Computed values

When the (101) surface of Ir2Ga (No. 123) is calculated with r2SCAN, the surface energy is 1.9 J/m2.
We ran r2SCAN on the (10-10) surface of Ca5Sb3 (P63/mcm) and found that its surface energy is 0.7 J/m2.